Crystal & Symmetry & Functional & Theoretical band gap [eV] \\
\hline
B2BeC2 & Cc, No. 9 & HSE06 hybrid DFT & 2.19 \\
chromium oxide CrO2 & I-42d, No. 122 & HSE06 hybrid DFT & 1.14 \\
InSe6Si2Tl & I4/mcm, No. 140 & HSE06 hybrid DFT & 2.42 \\
magnesium indium telluride MgIn2Te4 & I-4, No. 82 & DD-r2SCANH with spin-orbit coupling & 2.05 \\